crystal; method; remark; result; lab value
Fm-3m LaSe(100) on Fm-3m SrS(100); r2SCAN+rVV10 with HSE06 band edges; this method failed a lab check: a barrier's change between two metals on one substrate; "electron barrier 0.276 eV; hole barrier 3.14 eV"; -
fcc Ni (100) on tetragonal SrTiN₂ (001); r2SCAN+rVV10 with HSE06 band edges; this method failed a lab check: a barrier's change between two metals on one substrate; "electron barrier 0.895 eV; hole barrier 1.02 eV"; -
trigonal Sb₂Te (0001) on orthorhombic perovskite CaMnO₃ (010); r2SCAN+rVV10 with HSE06 band edges; this method failed a lab check: a barrier's change between two metals on one substrate; "electron barrier -0.201 eV; hole barrier 2.11 eV"; -
Nb(110) on YF3(001) (β-YF3 structure); r2SCAN+rVV10 with HSE06 band edges; -; electron barrier 3.34 eV; -
3C-Ag (100) on layered hexagonal MgMoN₂ (101̄2), lattice match 2; r2SCAN+rVV10 with HSE06 band edges; this method failed a lab check: a barrier's change between two metals on one substrate; "electron barrier 1.18 eV; hole barrier 0.0983 eV"; -
cubic HfN (100) on cubic antiperovskite Ca₃PN (110); r2SCAN+rVV10 with HSE06 band edges; this method failed a lab check: a barrier's change between two metals on one substrate; "electron barrier 0.881 eV; hole barrier 0.737 eV"; -
Os(0001) on ZnO(10−10) (wurtzite structure); r2SCAN+rVV10 with HSE06 band edges; -; electron barrier 0.298 eV; -
P-3m1 HfTe2(0001) on R-3c LaAlO3(0001); r2SCAN+rVV10 with HSE06 band edges; this method failed a lab check: a barrier's change between two metals on one substrate; "electron barrier 3.01 eV; hole barrier 2.24 eV"; -
Im-3m Li(110) on R-3m B(10-11); r2SCAN+rVV10 with HSE06 band edges; this method failed a lab check: a barrier's change between two metals on one substrate; "electron barrier 1.25 eV; hole barrier 0.798 eV"; -
WSe₂ monolayer/Ti (101̄0); r2SCAN+rVV10 with HSE06 band edges; "the sheet didn't stay whole; this method failed a lab check: a barrier's change between two contacts, against spectra"; "electron barrier 0.873 eV; hole barrier 0.876 eV"; -
W/CdS (0001) Schottky contact; r2SCAN with HSE06 band edges; "this method failed a lab check: a barrier's change between two contacts on one III–V crystal; this method failed a lab check: a barrier's change between two nitrides or other such compounds on Si or Ge"; "electron barrier -0.172 eV; hole barrier 2.34 eV"; -
Ir(001) on SiO2(100) (rutile structure); r2SCAN+rVV10 with HSE06 band edges; -; electron barrier 3.35 eV; -
body-centered cubic V (110) on cuprite Cu₂O (110); r2SCAN+rVV10 with HSE06 band edges; this method failed a lab check: a barrier's change between two metals on one substrate; "electron barrier 1.16 eV; hole barrier 0.794 eV"; -
PtSi/Ga₂AsP (110) Schottky contact; r2SCAN with HSE06 band edges; "this method failed a lab check: a barrier's change between two contacts on one III–V crystal; this method failed a lab check: a barrier's change between two nitrides or other such compounds on Si or Ge"; "electron barrier 1.17 eV; hole barrier 0.642 eV"; -
hexagonal C (0001) on rhombohedral Al₂O₃ (0001); r2SCAN+rVV10 with HSE06 band edges; this method failed a lab check: a barrier's change between two metals on one substrate; "electron barrier 5.44 eV; hole barrier 2.76 eV"; "C on Al2O3: Schottky barrier for electrons 3.3 eV (graphene contact); the interface of C with Al2O3 (amorphous): valence band offset 3.28 eV (C's edge is the higher, ALD film on H-terminated polycrystalline diamond, XPS)"
hexagonal TaB₂ (101̄1) on cubic ZnS (110); r2SCAN+rVV10 with HSE06 band edges; this method failed a lab check: a barrier's change between two metals on one substrate; "electron barrier 1.21 eV; hole barrier 2.20 eV"; -